DFT results

AgCd2AlTe4 (I-42m), P substituting for Te, 1 in 16 by DFT (LDA) (remark: doubtful: it includes the strain energy of another functional's geometry) -> substitution energy 1.20 eV
YSc₃Al₂N₆ (Cm, No. 8) by DD-r2SCANH -> calculated band gap 1.67 eV
Ca₂HgBr₆ (C2/m, No. 12), 2D form, 4 layers by r2SCAN+D3(BJ) (remark: doubtful) -> hole mass (harmonic mean over directions) 0.852 m_e
MoAl₄ (I4/m, No. 87) by DFT (LDA) (remark: doubtful: it includes the strain energy of another functional's geometry) -> formation energy -0.22 eV per atom
Zr₅TaRu₈Al₂ (P2/m, No. 10) by DFT (r2SCAN) -> mean distance from Al to its 14 nearest neighbours 2.924 Å
HfZrMo₄O₁₆ (C2/m, No. 12) by optB88-vdW (remark: doubtful: it includes the strain energy of another functional's geometry) -> energy of mixing from ZrMo2O8 and HfMo2O8 in the C2/m structure 0.031 meV/atom
Hg₂Zn₃S₃Se₂ (R3m, No. 160), neutral selenium antisite on the sulfur site (site 1 of 3), 40-atom cell by hybrid DFT (HSE06) -> calculated widest gap near the Fermi level 0.897 eV, calculated gap between filled and empty levels 0.897 eV
In2PSb (Cm) by HISS+SOC -> calculated band gap 0.66 eV
(11-20) MgCd₂STe₂ surface (P3m1, No. 156), 8.8 Å film by DFT (LDA) -> electron affinity 4.11 eV
MnCoPt2Ni2 (P2/m), (001) surface, 12.7 Å film by DFT-PBEsol -> density of states within about 0.2 eV of the Fermi level 1.090 states/eV per atom, spin polarisation near the Fermi level -8.25 %, largest spin moment on one atom 3.300 μB
L12 Ni3Fe (Pm-3m) by OFR2 -> density of states within about 0.4 eV of the Fermi level 0.779 states/eV per atom, spin polarisation near the Fermi level -60.79 %, largest spin moment on one atom 2.922 μB; vs experiment: ordered moment 3.1 μB (single crystal, for Fe, 300 K, atomically ordered, neutron scattering)
Zn3TeSe2 (I212121) by DFT-PBEsol -> formation energy -0.42 eV per atom